Calculations on the platinum iridium silicide PtIrSi (space group #216) with MACE-MPA-0 (machine-learned potential) yield a lowest optical phonon at the zone centre (negative if imaginary) of 159.7 cm⁻¹. With PBEsol, we obtain for SmPtGa₃ intermetallic (space group #119) (remark: not the ground state) a net moment of 1.15 μB/atom. Calculations on the yttrium scandium nitride YSc₂N₃ (space group #164) with LDA (VWN) yield a density of states within about 0.4 eV of the Fermi level of 0.043 states/eV per atom. Calculations on TaSb₂VO₁₀ (space group #38) with CHGNet 0.3.0 (machine-learned potential) yield a volume of 16.6 Å³/atom.